DFT results

compound & symmetry & case & method & remark & result \\
\hline
β-N$_{4}$Si$_{3}$ & P6$_{3}$/m & point defect Mg$_\text{Si}$, charge 0, spin 1, about Cs symmetry, nucleus: N with 3 Si at 1.72 to 1.74 Å, 5.58 Å from the atom with the most spin, mean of 2 alike & r²SCAN on HSE06 geometries & - & ¹⁴N nuclear quadrupole coupling constant -2.06 MHz; Voronoi spin population of the atom 0.030 electrons \\
low quartz (O$_{2}$Si) & - & point defect As$_\text{O}$, charge +1, atom: O with 2 Si at 1.66 to 1.67 Å, 2.6 Å from the defect & r2SCAN meta-GGA & the ground state's spin is unsure & ground-state Bader charge of O -1.57 e; Bader charge difference Δq of O (defective minus pristine crystal) 0.05 e \\